LAK gives monoclinic Sc$_2$Fe$_2$CSn$_2$ (C2/m) (nonmagnetic calculation) a density of states N(E) averaged over approximately E$_F$ ± 0.4 eV of 0.697 states/eV per atom.
DFT (LDA) predicts that monoclinic CH$_7$N$_7$O$_4$ (Pc) (under an applied pressure of 4 GPa) (remark: doubtful) has a hole effective mass m$_h$* harmonically averaged over directions of 4.921 m_0.
SevenNet-l3i5 (machine-learned potential) gives Ag3CuAl2 (Amm2) a lowest optical phonon frequency at Γ (imaginary shown as negative) of 37.20 cm^-1.
r²SCAN+D4 predicts that tetragonal Be$_4$CsSb$_3$ (P4/mmm) has an enthalpy of formation of -0.01 eV per atom.
GLLB-SC predicts that triclinic Pb$_4$H$_6$Cl$_{10}$Si$_4$ (P$\bar{1}$) (under an applied pressure of 4.5 GPa) has an electron effective mass m* of 0.62 m_0.
DFT-PBEsol predicts that Ca2Au3Ga (R-3m) (on the lattice of Ca2Pd3Ga) has a density of states N(E) averaged over approximately E$_F$ ± 0.2 eV of 0.427 states/eV per atom, a Hill shear modulus of 44.08 GPa, an isotropic Young's modulus in the Voigt–Reuss–Hill (VRH) scheme of 119.4 GPa, a single-crystal elastic constant C11 of 188.3 GPa, a single-crystal elastic constant C12 of 98.44 GPa and a single-crystal elastic constant C13 of 112.2 GPa.
rev-vdW-DF2 gives rhombohedral Sb$_3$InTe$_6$ (R3m) a V/N of 32.2 Å3/atom.
vdW-DF gives hexagonal AlTaHf (P6$_3$/mmc) a V/N of 18.9 Å3/atom.
PET-OMAD-S (machine-learned potential) predicts that rhombohedral Zn$_5$Hg$_2$S$_7$ (R3m) has a single-crystal elastic constant C44 of 22.80 GPa, a ν$_H$ of 0.331, a speed of sound (longitudinal, polycrystalline) of 4.376 km/s, a speed of sound (shear waves, polycrystal) of 2.201 km/s and an elastic-constant Debye temperature T$_D$ of 267.1 K.
DFT-PBEsol gives tetragonal PbCoMg (P4/nmm) a lowest optical phonon frequency at Γ (imaginary shown as negative) of 72.18 cm^-1.
DFT-PBEsol predicts that MoTiCSi (R3m) (at 3 GPa) has a V/N of 12.6 Å3/atom.
DFT-r2SCAN gives CdInAsS (R3m) a lowest optical phonon frequency at Γ (imaginary shown as negative) of 43.29 cm^-1.